First-principles data

formula & system & method & remark & result \\
\hline
dried amorphous SiO2 surface with strained, exposed Si and a free OH density of 1.4 nm⁻² & C atom (bonded to H, O and 2 C) of intact adsorbed iPrOH, coverage 0.69 per nm² & HSE06 ΔSCF on r²SCAN+rVV10 geometries & not checked against measurements; one small patch, and a learned potential made the glass; the surface is metastable, as it has a lower form; at best metastable, as a reacted form is lower & core-level C 1s binding-energy shift (relative to C bonded to H, O and 2 C in gaseous iPrOH) 1.44 eV \\
Ru(0001) slab with an ordered (2×2) overlayer of O adatoms in threefold hcp positions (¼ monolayer) & C atom (bonded to 2 H, C and Ga; one of 3 alike) of intact adsorbed GaEt3, coverage 0.99 per nm² & r²SCAN ΔSCF on r²SCAN+rVV10 geometries & not checked against measurements; at best metastable, as a reacted form is lower & core-level C 1s binding-energy shift (relative to C bonded to 2 H, C and Ga in gaseous GaEt3, after adding the adsorbate-free surface's work function) -1.08 eV; initial-state part of the C 1s shift (relative to C bonded to 2 H, C and Ga in gaseous GaEt3, after adding the adsorbate-free surface's work function) 0.72 eV; final-state (screening) part of the C 1s shift (relative to C bonded to 2 H, C and Ga in gaseous GaEt3, after adding the adsorbate-free surface's work function) -1.80 eV \\